Mn2Fe5Ni3 [P2/m] by r²SCAN+rVV10 -> density of states within about 0.4 eV of the Fermi level 0.655 states/eV per atom, spin polarisation near the Fermi level -52.95 %, largest spin moment on one atom 3.497 μB
monoclinic CN5Ta5W [Pm] by HSE06 -> density of states within about 0.4 eV of the Fermi level 0.108 states/eV per atom